Computed values

compound & symmetry & system & theory & remark & result \\
\hline
titanium trialuminide & #139 & interstitial B (B_i) diffusion, along the fastest axis, parallel to the (001) plane, B2H6 and H2 partial pressures of 1 bar each, dilute-solution approximation, compound formation neglected & PBEsol + harmonic transition-state theory on rescaled r2SCAN geometries and vibrations & not checked against measurements & log10 permeability in atoms/(m·s) at 100 °C -1.1 \\
zirconium & #194 & interstitial H (H_i) diffusion, quantum tunneling not included, direction of highest diffusivity, approximately isotropic, H2 pressure of 1 bar, extrapolated from the dilute limit neglecting compound formation & r2SCAN + harmonic transition-state theory & this method missed its lab check on activation energies; beyond the dilute limit, so only a formal value & log10 permeability in atoms/(m·s) at 100 °C 20.1; log10 permeability in atoms/(m·s) at 400 °C 19.8; log10 permeability in atoms/(m·s) at 800 °C 19.7 \\